{"formula": "4H-SiC", "sg": "P6_3mc, No. 186", "case": "Ta interstitial defect, 4H polytype, charge 0, spin 1/2, about C3v symmetry, nucleus: C with 4 Si at 1.86 to 1.88 Å, 3.72 Å from the atom with the most spin, mean of 3 alike", "xc": "DD-PBE0 on HSE06 geometries", "isotropic HFCC for ¹³C [MHz]": 9.80, "¹³C anisotropic hyperfine parameter b (A∥ = a + 2b) [MHz]": 0.57, "net unpaired spin inside the atomic Voronoi polyhedron [electrons]": 0.006}